Computed values

PBE+D3(BJ) predicts that a free-standing 2D crystal of romarchite (OSn) (1 ML) has an energy of cleavage of 0.5 J m-2.